Calculated properties

Calculations on Pd2AgCu3 (Fddd, orthorhombic) with PBEsol yield a lowest optical phonon at the zone centre (negative if imaginary) of 44.26 cm⁻¹.
With MACE-MPA-0 (machine-learned potential), we obtain for V8CrFe3 (C2/m, monoclinic) a lowest optical phonon at the zone centre (negative if imaginary) of 133.0 cm⁻¹.
With MACE-MPA-0 (machine-learned potential), we obtain for CsMoSeO6 (P312) a lowest optical phonon at the zone centre (negative if imaginary) of -51.49 cm⁻¹.
Calculations on Co2NiAl5 (R-3m) with MACE-MPA-0 (machine-learned potential) yield a lowest optical phonon at the zone centre (negative if imaginary) of 58.32 cm⁻¹.